DFT results

- YSc3Ir4 [P4/mmm]: r²SCAN DOS at EF 0.29 per eV per atom
- La6Mg23Bi [Fm-3m]: r²SCAN DOS at EF 0.61 per eV per atom
- Ba4Au9In13 [P-6m2]: r²SCAN DOS at EF 0.41 per eV per atom
- Pd₆La₂Sb [C2/m]: r²SCAN DOS at EF 0.75 per eV per atom
- SrPdGaSn [R3m]: r²SCAN DOS at EF 0.42 per eV per atom
- Cu₃PdBa₄ [Pmm2]: r²SCAN DOS at EF 0.75 per eV per atom
- AgCu₃Ba₂As₄ [P4̄m2]: r²SCAN DOS at EF 0.41 per eV per atom
- Nb₂TiC₃ [C2/m]: r²SCAN DOS at EF 0.31 per eV per atom
- La2ScRhPd2Sn3 [Amm2]: r²SCAN DOS at EF 0.43 per eV per atom
- TaCrB2 [Amm2]: r²SCAN DOS at EF 0.52 per eV per atom
- ZnMg₂La [F4̄3m]: r²SCAN DOS at EF 0.44 per eV per atom
- La2TiRh3Ge4 [P-4m2]: r²SCAN DOS at EF 0.68 per eV per atom
- Ir₃Fe [Pm3̄m]: r²SCAN DOS at EF 0.93 per eV per atom
- Co₂BaN₂ [I4/mcm]: r²SCAN DOS at EF 0.21 per eV per atom
- Au₁₀Pd₂Ba [Fmmm]: r²SCAN DOS at EF 0.29 per eV per atom
- PtNbTi₂ [P4₂/mmc]: r²SCAN DOS at EF 0.65 per eV per atom
- Ga₄IrRu₂Sr [R3̄m]: r²SCAN DOS at EF 0.48 per eV per atom
- Pd₆LiSi₄ [P6̄m2]: r²SCAN DOS at EF 0.22 per eV per atom
- Ni₄La₂Sb₃P [P4̄m2]: r²SCAN DOS at EF 0.38 per eV per atom
- Pd9CuSn2 [P4/mmm]: r²SCAN DOS at EF 0.81 per eV per atom
- Au₄Ag₂MgLa [R3̄m]: r²SCAN DOS at EF 0.40 per eV per atom
- Pt₆Rh₂Fe [P4₂/mnm]: r²SCAN DOS at EF 0.83 per eV per atom
- Y2Sc3Cu2 [C2/m]: r²SCAN DOS at EF 0.69 per eV per atom
- SnIrSc [P6̄2m]: r²SCAN DOS at EF 0.45 per eV per atom
- Cr₃Rb₂As₃ [Amm2]: r²SCAN DOS at EF 0.22 per eV per atom
- Sr₃GeN [Pm3̄m]: r2SCAN+rVV10 DOS at EF 0.78 per eV per atom
- CoMn [R3̄m]: r²SCAN DOS at EF 0.77 per eV per atom
- InAu₄Ca [Cmmm]: r²SCAN DOS at EF 0.31 per eV per atom
- In₃Zr₂Hf₄C₃ [C2/c]: r²SCAN DOS at EF 0.24 per eV per atom
- IrPtGe [F-43m]: r²SCAN DOS at EF 0.30 per eV per atom
- GaIn₄Y₅ [P4/mmm]: r²SCAN DOS at EF 0.45 per eV per atom
- SnY₂Se [I4₁/amd]: r2SCAN+rVV10 DOS at EF 0.17 per eV per atom